PBEsol, with HSE06's band energies predicts that Al$_2$TeS$_2$ (I4$_1$md) has an acoustic-phonon contribution to the hole resistivity, to the nearest 5% of 15 %, a momentum scattering time of holes of 5 fs, a μ$_p$ ∥ c (uniaxial crystal) of 1 cm² V⁻¹ s⁻¹, a hole mobility μ$_h$ along the most favorable axis, calculated with full matrix elements of 4 cm² V⁻¹ s⁻¹, a magnitude of the thermoelectric power α for hole doping of 10¹⁸ cm⁻³ within that model of 680 uV/K and a HSE06 valence-band density-of-states mass of 8.33 m₀. TASK gives Ba$_3$Si$_2$As$_4$ (C2/c) a theoretical direct–fundamental bandgap difference (TASK) of 0.26 eV. Boltzmann equation in r2SCAN+U predicts that Mg2Ni3O5 (Immm) (remark: without scattering by spins) has a ratio of κ$_{ph}$ along the most conductive direction to that along the least conductive (300 K, Boltzmann equation, r²SCAN+U) of 1.38, a smallest principal value of the lattice thermal conductivity tensor at 300 K from the Boltzmann transport equation with r²SCAN+U of 23.24 W m⁻¹ K⁻¹ and an average lattice thermal conductivity at 300 K from the Boltzmann transport equation with r2SCAN+U of 27.90 W m⁻¹ K⁻¹. DFT-r2SCAN predicts that defect chalcopyrite HgGa$_2$Te$_4$ has an average volume per atom of 32.7 Å^3/atom. r2SCAN+rVV10 gives ThNF (R-3m) an average volume per atom of 15.6 Å^3/atom. r2SCAN+rVV10 predicts that the (111) surface of Ca$_2$SnO$_4$ (Pbam) has a VBM depth below vacuum of 5.06 eV. r2SCANh predicts that rhombohedral DyOF has a ΔE$_f$ of -4.29 eV atom⁻¹. DFT-r2SCAN gives the (10-13) surface of V$_2$Mn$_3$Al (P-3m1) a specific surface energy of 2.26 J/m2.